Simulation summary

[SevenNet-l3i5 (machine-learned potential)] Sr4Al3GaGe4 (#187): shear modulus (Hill average) = 22.82 GPa, Young's modulus (Hill average) = 58.08 GPa, elastic constant C11 = 92.35 GPa, elastic constant C12 = 40.21 GPa, elastic constant C13 = 22.92 GPa, elastic constant C33 = 50.79 GPa
[PBE+D4] K2NaSbS4 (I-42m): hole mass (harmonic mean over directions) = 1.354 m_e
[PBEsol] Hf2ZrS6, two-dimensional crystal: ionization energy = 6.3 eV
[PBEsol] Cd2HgSSe2 (Imm2) (remark: doubtful: the gap is so narrow that the bands may be crossed or inverted): calculated smallest direct gap = 0.108 eV
[r2SCAN] famatinite (Cu3SbS4): lattice constant a = 5.370 Å, lattice constant c = 10.74 Å; vs observed: a = 5.38 Å (298 K)
[optB88-vdW] LiH2N (#5), Cd substituting for Li (4-fold site), 1 in 8: substitution energy = 3.5 eV
[LDA] In2CS(11-20) surface (#160), 3.8 Å film: calculated smallest direct gap = 1.490 eV
[PBEsol] Sr2HfZrO6(100) surface (#87), 8.6 Å film: mean distance to the nearest neighbour = 2.107 Å, distance between the film's outermost nuclei = 7.654 Å, shortest distance between two atoms = 1.924 Å
[PBEsol] CuPt-ordered Ga2AsSb(11-20) surface (#160), 6.3 Å film: mean distance to the nearest neighbour = 2.508 Å, distance between the film's outermost nuclei = 4.875 Å, shortest distance between two atoms = 2.443 Å
[rSCAN] Ir2P (Fm-3m), neutral O interstitial, 24-atom cell, P-rich (remark: doubtful: it includes the strain energy of another functional's geometry): formation energy = 1.9 eV
[HSE03] Si3Ge2Sn(11-20) surface (#156), 8.1 Å film, hydrogen-capped: calculated band gap = 1.6 eV
[PBE] Fe2Co3Ni3 (P-4m2), Pd substituting for Ni (next to 4 Co, 4 Fe and 4 Ni), 8.33% Pd: density of states within about 0.4 eV of the Fermi level = 0.876 states/eV per atom, spin polarisation near the Fermi level = -54.03 %, net spin moment of the cell = 47.9 μB, largest spin moment on one atom = 2.791 μB
[r2SCAN] rutile tin(IV) oxide(100) surface (#136), 12.1 Å film: calculated band gap = 1.9 eV; vs observed: bulk SnO2 (rutile, P42/mnm): band gap = 3.54 eV (298 K, direct)
[LDA] Mg2Hg2TeSe3 (#160), P substituting for Se (site 2 of 3), 1 in 12 (remark: doubtful: the moment doesn't fit the electron count, so bands are partly filled on this k-mesh): net spin moment of the cell = 0.509 μB, largest spin moment on one atom = 0.087 μB
[PBEsol] CuMnSb (I-4m2), neutral O interstitial, 24-atom cell: largest shift of a host atom = 0.440 Å
[r2SCAN] HfSSe (#156), two-dimensional crystal, 2 layers (remark: doubtful): ionization energy = 6.1 eV